Simulation summary

rhombohedral Hf$_{3}$Sb$_{2}$ (space group #166) by HSE => heat of formation -0.39 eV per atom
monoclinic CdGaBiTe$_{2}$Se$_{2}$ (space group #5) by DFT-LDA (remark: doubtful: it includes the strain energy of another functional's geometry) => heat of formation -0.20 eV per atom
AlB3As4 (space group Cm) by PET-OMat-S (machine-learned potential) => heat of formation 0.04 eV per atom
tetragonal TaCu$_{3}$ (space group #123) by r²SCAN => heat of formation 0.09 eV per atom
orthorhombic CrFeB$_{2}$ (space group #38) by SevenNet-l3i5 (machine-learned potential) => heat of formation -0.48 eV per atom
trigonal Sc$_{2}$PdGa$_{3}$ (space group #156) by r²SCAN => heat of formation -0.77 eV per atom
orthorhombic MgCdZr$_{2}$Zn$_{2}$ (space group #74) by SevenNet-l3i5 (machine-learned potential) (remark: doubtful: it relaxed to a cell whose proportions differ from the given one's by over 8%) => heat of formation -0.13 eV per atom
Pb4S2SeTe (space group I-42m) by r²SCAN => heat of formation -0.40 eV per atom
NbPtS3Se (space group P3m1) by r2SCAN+D3(BJ) => heat of formation -0.60 eV per atom
orthorhombic HfS$_{2}$ (space group #61) by HSE (remark: doubtful: it includes the strain energy of another functional's geometry) => heat of formation -1.63 eV per atom
orthorhombic RbCaAuS$_{2}$ (space group #67) by HSE => heat of formation -1.32 eV per atom
monoclinic CdBiS$_{2}$Br (space group #12) by r2SCAN+D4 => heat of formation -0.83 eV per atom
tetragonal Hf$_{5}$Hg (space group #123) by TPSS => heat of formation -0.05 eV per atom
cubic Mg$_{7}$ZnSn$_{4}$ (space group #215) by PBEsol+D3(BJ) => heat of formation -0.15 eV per atom
trigonal TiTa$_{2}$V$_{3}$C$_{3}$ (space group #156) by r²SCAN => heat of formation -0.62 eV per atom
rhombohedral CaMgZnWO$_{6}$ (space group #146) by r²SCAN => heat of formation -2.54 eV per atom